First-principles data

crystal, space group, case, functional, remark, result
Hf2MoPd, Fm-3m, "(110) surface, 6.9 Å film", PBEsol+DMFT, -, largest lasting moment of a d shell in the paramagnet 0.325 μB; largest instantaneous moment of a d shell 1.812 μB; mass enhancement of the quasiparticles 1.119
TaMo2ReSe8, #25, "neutral Mo-site vacancy (site 1 of 2), calculated in a cell of 24 atoms", PBEsol+DMFT, -, largest lasting moment of a d shell in the paramagnet 0.261 μB; largest instantaneous moment of a d shell 1.773 μB
TaTi2O6, #162, "(11-20) slab, 7.4 Å thin film", PBEsol+DMFT, -, largest lasting moment of a d shell in the paramagnet 0.624 μB; largest instantaneous moment of a d shell 1.335 μB; mass enhancement of the quasiparticles 1.461
B2 CoAl, -, "Mo-on-Co substitution, 1-in-16 replacement", PBEsol+DMFT, -, largest lasting moment of a d shell in the paramagnet 0.332 μB; largest instantaneous moment of a d shell 1.691 μB
MnFe3Co, #44, "(110) slab, 6.0 Å thin film", PBEsol+DMFT, -, largest lasting moment of a d shell in the paramagnet 2.076 μB; largest instantaneous moment of a d shell 2.832 μB; mass enhancement of the quasiparticles 2.801
MnGaAlO4, #63, "neutral Al antisite on the Ga site, calculated in a cell of 28 atoms", PBEsol+DMFT, not the ground state, largest lasting moment of a d shell in the paramagnet 4.867 μB; largest instantaneous moment of a d shell 4.880 μB
Rb2MoOBr5, #107, "vanadium-on-Mo substitution, 1-in-4 replacement", PBEsol+DMFT, -, largest lasting moment of a d shell in the paramagnet 0.930 μB; largest instantaneous moment of a d shell 1.765 μB
O1-NiO2, -, "Br-on-O substitution, Br doping level: 5.56%", PBEsol+DMFT, -, largest lasting moment of a d shell in the paramagnet 0.263 μB; largest instantaneous moment of a d shell 1.226 μB
CrFe3Sb4, #164, "(10-10) slab, 6.8 Å thin film", PBEsol+DMFT, -, largest lasting moment of a d shell in the paramagnet 3.580 μB; largest instantaneous moment of a d shell 3.791 μB
Fe5Sn, #164, "(10-10) slab, 10.6 Å thin film", PBEsol+DMFT, -, largest lasting moment of a d shell in the paramagnet 2.529 μB; largest instantaneous moment of a d shell 2.743 μB
Co3Pt4Ni2, #12, "(100) slab, 7.8 Å thin film", PBEsol+DMFT, -, largest lasting moment of a d shell in the paramagnet 1.798 μB; largest instantaneous moment of a d shell 1.996 μB; mass enhancement of the quasiparticles 3.923
MnB, #63, -, PBEsol+DMFT, -, largest lasting moment of a d shell in the paramagnet 1.263 μB; largest instantaneous moment of a d shell 2.245 μB; mass enhancement of the quasiparticles 3.098
Mo3VS6Se2, #156, "neutral vanadium antisite on the S site (site 6 of 6), calculated in a cell of 36 atoms", PBEsol+DMFT, -, largest lasting moment of a d shell in the paramagnet 3.236 μB; largest instantaneous moment of a d shell 3.375 μB
cubic perovskite BaNbO3, Pm-3m, -, PBEsol+DMFT, -, largest lasting moment of a d shell in the paramagnet 0.205 μB; largest instantaneous moment of a d shell 1.488 μB
Fe6PtPdNi2, P4mm, -, PBEsol+DMFT, -, largest lasting moment of a d shell in the paramagnet 2.656 μB; largest instantaneous moment of a d shell 2.840 μB
VSi2, #153, "Zr-on-vanadium substitution, 1-in-9 replacement", PBEsol+DMFT, -, largest lasting moment of a d shell in the paramagnet 0.212 μB; largest instantaneous moment of a d shell 1.841 μB
CoPt5, #65, "(010) slab, 5.8 Å thin film", PBEsol+DMFT, -, largest lasting moment of a d shell in the paramagnet 1.867 μB; largest instantaneous moment of a d shell 2.041 μB
Ca2NiWO6, #14, -, PBEsol+DMFT, -, largest lasting moment of a d shell in the paramagnet 1.853 μB; largest instantaneous moment of a d shell 1.898 μB
FeNiZn2, #99, -, PBEsol+DMFT, -, largest lasting moment of a d shell in the paramagnet 2.062 μB; largest instantaneous moment of a d shell 2.449 μB
ZrTi2VS8, #2, "neutral Ti-site vacancy (site 1 of 2), calculated in a cell of 36 atoms", PBEsol+DMFT, -, largest lasting moment of a d shell in the paramagnet 0.090 μB; largest instantaneous moment of a d shell 1.762 μB
Ni6Zn2Ge, P-62m, "(10-10) surface, 11.7 Å film", PBEsol+DMFT, -, largest lasting moment of a d shell in the paramagnet 0.278 μB; largest instantaneous moment of a d shell 1.000 μB; mass enhancement of the quasiparticles 1.707
NbMn2S6, #12, -, PBEsol+DMFT, -, largest lasting moment of a d shell in the paramagnet 2.697 μB; largest instantaneous moment of a d shell 3.024 μB
CrCo5, C2/m, "(100) surface, 7.3 Å film", PBEsol+DMFT, -, largest lasting moment of a d shell in the paramagnet 0.656 μB; largest instantaneous moment of a d shell 2.192 μB; mass enhancement of the quasiparticles 1.954
CoNiAl6, #160, "neutral Al antisite on the Ni site, calculated in a cell of 32 atoms", PBEsol+DMFT, -, largest lasting moment of a d shell in the paramagnet 0.637 μB; largest instantaneous moment of a d shell 1.516 μB